Calculated properties

bare GaN(10-10), N atom (in C6H18HfN3; bonded to 2 C and Hf) of the adsorbed product of the step Hf(NMe2)4 → Hf(NMe2)3* + NMe2*, coverage 1.01 per nm² by r²SCAN ΔSCF on r²SCAN+rVV10 geometries (remark: its lab check passed, but had no case like this; the product may have lower forms) => core-level N 1s binding energy (from the vacuum level of the adsorbate-free surface, calibrated to one measured line) 403.31 eV, core-level N 1s binding-energy shift (relative to the substrate's own line) 1.52 eV, initial-state part of the N 1s shift (relative to the substrate's own line) 0.54 eV, final-state (screening) part of the N 1s shift (relative to the substrate's own line) 0.98 eV
clean (100) surface of germanium with p(2×2) ordering of buckled dimers, N atom (in C9H24HfN3; bonded to 2 C and Hf) of the adsorbed product of the step Hf(NEtMe)4 → Hf(NEtMe)3* + NEtMe*, adsorbate coverage of 0.78 per nm² by r²SCAN ΔSCF on r²SCAN+rVV10 geometries (remark: its lab check passed, but had no case like this; the product may have lower forms) => core-level N 1s binding energy (from the vacuum level of the adsorbate-free surface, calibrated to one measured line) 403.08 eV
α-cristobalite SiO2(101) with 4.9 single silanols per nm², N atom (in a molecule with no bond to the surface; bonded to H and 2 C; accepting an H bond from O) of intact adsorbed HNMe2, coverage 0.61 per nm² by HSE06 ΔSCF on r²SCAN+rVV10 geometries (remark: its lab check passed, but had no case like this) => core-level N 1s binding energy (from the vacuum level of the adsorbate-free surface, calibrated to one measured line) 405.25 eV
bare Rh(111), N atom (bonded to 2 C and Ta, and to Rh of the surface; one of 3 alike) of intact adsorbed Ta(NMe2)5, coverage 1.01 per nm² by PBEsol ΔSCF on r²SCAN+rVV10 geometries (remark: its lab check passed, but had no case like this; at best metastable, as a reacted form is lower) => core-level N 1s binding energy (from the Fermi level, calibrated to one measured line) 398.54 eV